When Rb2NiAuO4 [#8] is calculated with HSE06, the computed direct band gap is 2.70 eV and the computed fundamental gap including spin–orbit effects is 2.65 eV.
When Li2CeLuF8 [#82] is calculated with HSE06, the computed direct band gap is 4.87 eV.